First-principles data

[r2SCAN+rVV10] HfGe2O6 (C2/c): density = 5.58 g/cm3, formation energy ΔEcp relative to the most competing phases = 117 meV/atom, cohesive energy Ec = 5.98 eV/atom
[HSE06] Ba3Si6O12N2 (Cm): calculated Eg^dir = 5.26 eV
[HSE06] dolomite-type MgSn(BO3)2: calculated Eg^dir = 5.99 eV
[r2SCAN+rVV10] Mg9Si2Te12 (P-31m): atomic volume = 27.7 Å³/atom
[HSE06] TlLu3V4O16 (P-4m2): calculated electronic band gap = 3.69 eV
[vdW-DF3-opt2] TaW2ReS8 (Cm): E_form = -0.94 eV/atom
[r2SCAN+rVV10] CsMgSiTe3 (P21/c): density = 4.25 g/cm3, formation energy ΔEcp relative to the most competing phases = -11 meV/atom, cohesive energy Ec = 3.30 eV/atom
[r²SCAN] Ra4TiO6 (R-3c) (remark: with most of the surface rearranged): flatness of the Wulff construction = 1
[r²SCAN] α-tin(111) slab (Fd-3m): electron work function = 4.54 eV; vs expt.: Sn (I41/amd): work function = 4.3 eV (clean surface)
[r²SCAN] Mg2Hf4TiNbN8(001) slab (I4/mmm): surface energy per unit area = 1.52 J m-2
[the Wannier-Mott model (on r2SCAN's masses and permittivity)] La2BiInO7 (P4122) (remark: by the Wannier-Mott model): calculated exciton binding energy included in the optical gap = 0.19 eV
[rev-vdW-DF2] 1T-niobium ditelluride (P-3m1): density = 7.27 g/cm3, formation energy ΔEcp relative to the most competing phases = 41 meV/atom, total DOS at the Fermi energy = 0.73 per eV per atom; vs expt.: NbTe2 (hexagonal): density = 7.6 g/cm³ (298 K)